formula; symmetry; theory; result
K4HfTe4; P42/nmc; r2SCAN+rVV10; "calculated smallest direct gap 2.72 eV; calculated band gap with SOC 2.64 eV"
Na2Ba(SeO3)2; P-1; r²SCAN; calculated smallest direct gap 4.85 eV
yttrium heptatantalate; P-6c2; HSE06; "calculated smallest direct gap 4.83 eV; calculated band gap with SOC 4.65 eV; calculated min. direct gap (incl. SOC) 4.74 eV"
SrAg2FeF8; P2/m; HSE06; calculated smallest direct gap 0.86 eV